Formula, Symmetry, Case, Method, Remark, Result
α-zirconium, P6₃/mmc, -, LDA, -, average DOS within approximately ±0.2 eV of the Fermi level 1.032 states/eV per atom; avg. Fermi velocity vF 3.462 10⁵ m/s
Ru-Co-Al compound RuCoAl₂, Fm3̄m, -2.4% uniaxial strain along [111], PBE, -, average DOS within approximately ±0.2 eV of the Fermi level 0.506 states/eV per atom; avg. Fermi velocity vF 4.714 10⁵ m/s; ΔE vs. the undeformed cell 7.481 meV atom⁻¹; uniaxial normal stress (compression negative) -8.171 GPa
tellurium, C2/m, -, PW91, doubtful, average DOS within approximately ±0.2 eV of the Fermi level 0.186 states/eV per atom
titanium niobium vanadium silicide (Ti₂NbVSi₄), Pmmm, +3% biaxial strain in the (001) plane, r2SCAN, -, average DOS within approximately ±0.2 eV of the Fermi level 0.540 states/eV per atom
ruthenium cobalt silicide (RuCoSi₂), P4/mmm, at 6 GPa, PBEsol, -, average DOS within approximately ±0.2 eV of the Fermi level 0.445 states/eV per atom
WMoP₂As₂, Cm, -, TPSS, -, average DOS within approximately ±0.2 eV of the Fermi level 0.181 states/eV per atom
hafnium titanium silicide (HfTiSi₂), Pmc2₁, -1% uniaxial strain along [010], revTPSS, -, average DOS within approximately ±0.2 eV of the Fermi level 0.256 states/eV per atom
cadmium lead selenide (CdPbSe₂), P4/mmm, at 4 GPa, PBEsol, -, average DOS within approximately ±0.2 eV of the Fermi level 0.161 states/eV per atom; avg. Fermi velocity vF 6.835 10⁵ m/s
hafnium diselenide, Fm3̄m, -, PBE+D3(BJ), -, average DOS within approximately ±0.2 eV of the Fermi level 0.289 states/eV per atom; avg. Fermi velocity vF 5.399 10⁵ m/s; energy relative to the P21/c phase 260.4 meV atom⁻¹
TiTa3, R-3m, on the lattice of TiMo3, PBEsol, -, "average DOS within approximately ±0.2 eV of the Fermi level 1.372 states/eV per atom; avg. Fermi velocity vF 4.555 10⁵ m/s; Drude ħω_p (rms average over x, y and z) 8.028 eV; basal-plane Drude plasma energy ħω_p 7.988 eV; Drude plasma frequency for light polarized along c 8.108 eV; orientationally averaged ρλ figure of merit 4.317 10⁻¹⁶ Ω m²"
BC₂As, Pmm2, -1% biaxial strain in the (100) plane, r2SCAN, -, average DOS within approximately ±0.2 eV of the Fermi level 0.007 states/eV per atom
V₂SeS, Pmmn, +0.8% biaxial strain in the (010) plane, PBE, -, average DOS within approximately ±0.2 eV of the Fermi level 0.862 states/eV per atom
platinum palladium silicide (PtPdSi₂), Pmn2₁, -4.5% uniaxial strain along [100], r2SCAN, -, average DOS within approximately ±0.2 eV of the Fermi level 0.266 states/eV per atom; ΔE vs. the undeformed cell 10.53 meV atom⁻¹; uniaxial normal stress (compression negative) -4.888 GPa
gamma-titanium monohydride, P4₂/mmc, "+2.4% biaxial strain in the (001) plane, other dimensions held", WC, -, average DOS within approximately ±0.2 eV of the Fermi level 0.594 states/eV per atom; avg. Fermi velocity vF 2.399 10⁵ m/s; ΔE vs. the undeformed cell 9.739 meV atom⁻¹; average in-plane stress (tensile positive) 6.293 GPa
NbSSe, P3̄m1, -, LDA, -, average DOS within approximately ±0.2 eV of the Fermi level 0.877 states/eV per atom
Nb2GeS, Imm2, -, PBEsol, doubtful, average DOS within approximately ±0.2 eV of the Fermi level 0.196 states/eV per atom